DFT-HSE06 run on an O vacancy with added Cl near the interface of amorphous Al2O3 on bixbyite In2O3(001), 2.4 Å into the bixbyite In2O3 from interface 1 (remark: one site in one model; shallow levels aren't counted) finished: stable charge state across the band gap of bixbyite In2O3 = 1 e